First-principles data

1. CeIn3Sc2 (P4/mmm): GGA-PBEsol volume per atom 22.7 Å³/atom
2. AlHg2LiSe4 (I-42m): r²SCAN volume per atom 26.2 Å³/atom
3. B20 CoSi (P213), +3% biaxial strain in the (110) plane: GFN1-xTB (tight binding) volume per atom 11.8 Å³/atom
4. Ge3Nb2SiV6 (C2): GGA-PBEsol volume per atom 14.4 Å³/atom
5. Na2Se5 (C2/m): GGA-PBEsol volume per atom 24.2 Å³/atom
6. C3H9ClSn (P2_1/m): SCAN+rVV10 volume per atom 11.2 Å³/atom
7. Sn2Pb2HgS5 (Cm): GGA-PBEsol volume per atom 24.0 Å³/atom
8. ε-indium(II) selenide, uniaxial strain ε = +2.4% along [11-20]: HSE06+D3 volume per atom 30.4 Å³/atom
9. Au5CoNi2 (I4/mmm): PET-OMat-S (machine-learned potential) volume per atom 15.4 Å³/atom
10. LaOs2Hg2C (P4/mmm): r²SCAN volume per atom 18.3 Å³/atom
11. As2GeLa6 (Amm2): SevenNet-0 (machine-learned potential) volume per atom 29.7 Å³/atom
12. AlCuSTe (Ama2): HSE volume per atom 23.0 Å³/atom
13. Co3Ni (P6_3/mmc): GGA-PBEsol volume per atom 10.3 Å³/atom
14. BaGaNi2 (P6_3/mmc): r²SCAN volume per atom 20.8 Å³/atom
15. GaHg3Sr4 (Pmm2): r²SCAN+SOC volume per atom 32.2 Å³/atom
16. As2Ca3N2SrZn2 (Pm): HSE volume per atom 20.6 Å³/atom
17. BaCuSi2 (Cmcm): vdW-DF-cx volume per atom 21.0 Å³/atom
18. CaIrSiSn (Cmc2_1), pressure: 2 GPa: HISS (remark: doubtful: it relaxed to a cell whose proportions differ from the given one's by over 8%) volume per atom 21.0 Å³/atom
19. AuNbRh (I4mm): N12 volume per atom 16.2 Å³/atom
20. xenon (P6_3/mmc), pressure: 6 GPa: PET-MAD-S 1.6+D3(BJ) (machine-learned potential) volume per atom 38.9 Å³/atom
21. In2Ru (P4/mmm): GGA-PBEsol volume per atom 20.7 Å³/atom
22. AlBa4Ga3Mg4 (I4mm): PET-OMat-S (machine-learned potential) volume per atom 31.4 Å³/atom
23. Al2BaMn2O8 (P-3): GGA-PBEsol volume per atom 15.6 Å³/atom
24. FeNi4Pd4PtTi2 (P1): GGA-PBEsol volume per atom 13.0 Å³/atom